{"formula": "tetragonal Fe₄Ni₁₅Rh", "sg": "#123", "xc": "r2SCAN", "relative mass increase Δm/m0 for the first S uptake step [%]": 2.7}
{"formula": "Y3Cu9Al2", "sg": "Immm", "xc": "r2SCAN", "relative mass increase Δm/m0 for the first S uptake step [%]": 2.5}
{"formula": "tetragonal LiFe₃Ni₁₂", "sg": "#123", "xc": "r2SCAN", "relative mass increase Δm/m0 for the first S uptake step [%]": 1.8}